Ba3LaZr2Ti2N8 (space group Cm) was studied in r2SCAN, where its bulk modulus equals 112 GPa.
Within r²SCAN+rVV10, SbAsSe3 (space group P21/c) is found to have a bulk modulus of 20 GPa.
CsRb2GaOS2 (space group P2_1/c) was studied in r2SCAN, where its bulk modulus equals 23 GPa.
Within r²SCAN+rVV10, ZnB4N4 (space group P-6m2) is found to have a bulk modulus of 124 GPa.